| Formula | System | Method | Remark | Energy relative to the bulk rutile (P42/mnm) phase without strain [meV per cation] | Energy of the equally strained crystal that it was cut from relative to the bulk rutile (P42/mnm) phase without strain [meV per cation] |
|---|---|---|---|---|---|
| isolated slab of 6 cation layers cleaved from bulk rutile TiO2 (P42/mnm) along the (101) plane | at -2% biaxial strain, bare | one-shot HSE06 on r²SCAN+rVV10 orbitals and geometries | not checked against measurements; these methods wrongly put other TiO2 phases below rutile | 311.4 | 27.7 |